Calculated properties

Q: What does transition-state theory on optB88-vdW//r2SCAN+rVV10 (no better than guessing on published processes) give for the initial uptake of Hf(NO3)4 after the inhibitor acetylacetone (enol) (100 Pa; a layer with a one-molecule gap in each cell wherever it stays) on clean W(110) vs. a-Si3N4 bearing 4.3 NH2/nm² and 4.3 NH/nm² (precursor pressure at the surface 10 Pa) (remark: r2SCAN+rVV10 missed its lab check on sticking probabilities; first steps on ideal surfaces, not a film's selectivity; one patch of a glass that a learned potential made; the limits are for a further step that takes 1 s or no time; the slab has a lower form; this approach missed its lab check on selectivity; uptake on Si3N4 may be too high; uptake on W(110) may be too high)?
A: The log10 uptake-rate ratio, W(110) over Si3N4, at 250 °C (lower bound) is 0.0 and the orders of magnitude by which uptake on W(110) is faster than on Si3N4 at 250 °C, upper limit is 16.8.